Computed values

interstitial-type H defect near the boundary of non-crystalline SiO2 on non-crystalline InGaZnO4, 0.3 Å into the amorphous SiO2 from interface 2, bonded to 1 O at charge +1, bonded to 1 In + 1 Zn at charge -1 by HISS (remark: one site in one model; one charge is only metastable; the H stays a proton, with its electrons on the stack's own atoms; a charge may be bound only by the small cell; the same calculation in HSE06 missed its lab check) → trap energy ET − EV for the 0/-1 transition, with respect to the a-InGaZnO4 valence band 3.74 eV
oxygen vacancy near the a-HfO2/a-InGaZnO4 interface, 0.7 Å into the amorphous InGaZnO4 from interface 1, at a site bonded to 1 Hf + 1 In + 1 Zn by r²SCAN (remark: one site in one model; a metastable level in HSE06; the glass itself may hold the carrier; a nearby site is lower; a lower state of another sort isn't counted; the same calculation in HSE06 missed its lab check) → trap energy ET − EV for the +1/0 transition, with respect to the a-InGaZnO4 valence band 1.36 eV